Computed values

Formula & Space group & Method & Result \\
\hline
MnK$_{3}$Cs$_{3}$Cl$_{8}$ & R$\bar{3}$m, #166 & HSE06 & largest magnitude of the magnetisation integrated over one Mn-centred atomic sphere 4.55 Bohr magnetons \\
Co$_{8}$Nb & I4/mmm, #139 & r²SCAN & average interband dielectric loss factor ε″ over the 800–2500 nm band 52 \\
GaMgCu$_{2}$S$_{4}$ & I$\bar{4}$2m, #121 & r²SCAN & V$_{zz}$ at the S nucleus 6.33 ×10²¹ V/m²; EFG asymmetry parameter η at the S site 0.89; size of the S NMR quadrupolar coupling C$_{Q}$ 10.6 MHz; S NQR frequency ν$_{NQR}$ (highest line) 5.98 MHz \\
CuNpCl6 & C2/m, No. 12 & r2SCAN+rVV10 & in-plane m$_{e}$* 17 m₀; electron effective mass for density of states calculations 12 m₀; effective density of states in the conduction band at 300 K 1.1e+21 cm^-3; ΔE to next CB (same spin) 0.76 eV; energy distance to the bottom of the conduction band of opposite spin 1.46 eV; effective mass of a hole (m*$_{h}$) 9.7 m₀ \\